When monoclinic K3P4F3 [P2/m] is calculated with r2SCAN+rVV10, the theoretical E_P at the smallest direct gap is 0.00 eV.